Calculated properties

When a lead atom occupying a thallium lattice site in Sr2TlSbO6 (R-3) (1 of 4 replaced) is calculated with PBEsol+D3(BJ), the computed maximum gap around the Fermi energy is 0.830 eV and the computed HOMO-LUMO gap is 0.000 eV. We ran LDA on La4Sc (I4/mmm) (remark: doubtful: it includes the strain energy of another functional's geometry) and found that its enthalpy of formation is 0.05 eV/atom. When Y3Sc2AlIn2N8 (P2/m) is calculated with PBEsol, the computed band-gap energy is 1.07 eV. When a cadmium atom occupying a copper lattice site in Cu2InFeSe4 (I-42m) (1 of 8 replaced) is calculated with r²SCAN, the substitution energy is -0.68 eV. We ran r²SCAN on Ta2WN3(11-20) surface (P-6m2) (8.7 Å thick film) and found that its average nearest-neighbour interatomic distance is 2.125 Å, its slab thickness d between the centres of the outermost atoms is 7.165 Å and its shortest interatomic distance is 2.032 Å. When S substituting for P (site 2 of 2) in Ga3Al2P3Sb2 (Cm) (1 in 9) is calculated with PBEsol, the substitution energy is 0.21 eV. We ran r²SCAN+rVV10 on a silicon atom occupying a carbon lattice site (next to 3 Ta and 3 V) in TaVCrC2 (R3m) (1 of 14 replaced) and found that its substitution energy is 3.75 eV. We ran SevenNet-l3i5 (machine-learned potential) on YScAgCu (F-43m) and found that its longitudinal sound velocity vl (polycrystalline) is 4.028 km/s, its vt (polycrystal) is 1.867 km/s and its Debye characteristic temperature from elastic data is 227.4 K. We ran r²SCAN+rVV10 on NiAu(001) surface (P4/nmm) (20.8 Å thick film) (remark: doubtful) and found that its electron work function is 4.99 eV. We ran AM05 on pyrite-type RuSe2(001) surface (9.0 Å thick film) and found that its electron affinity χ is 4.17 eV. We ran HLE16 on YInSe3(010) surface (P21/m) (14.5 Å thick film) and found that its ionization potential is 6.57 eV. We ran BLYP on a neutral B interstitial in YFeIn5 (P4/mmm) (28-atom cell) and found that its N(E) within ~0.4 eV of EF is 0.481 states/eV per atom, its DOS spin polarization near EF is -2.69 %, its M_tot per cell is 0.185 μ_B and its highest spin magnetic moment among all atomic sites is 1.989 μ_B. We ran HSE06 on a silver atom occupying a lead lattice site (site 2 of 2) in Pb3CdTe4 (Cmmm) (1 of 12 replaced) (remark: doubtful: it includes the strain energy of another functional's geometry) and found that its substitution energy is 1.14 eV. We ran HSE06 on a neutral Sn vacancy (next to 2 Si and 2 Sn) in Sn4GeSi3 (Amm2) (32-atom cell, from the pure elements) (remark: doubtful: it includes the strain energy of another functional's geometry) and found that its E_form is 3.14 eV. We ran TM on a selenium atom occupying a nitrogen lattice site (site 1 of 2) in Al5N4As (Cm) (1 of 12 replaced) and found that its N(E) within ~0.4 eV of EF is 0.098 states/eV per atom. When CdHg2Zn5S8 (P3m1) is calculated with r²SCAN, the a is 3.920 Å and the lattice parameter c is 26.17 Å.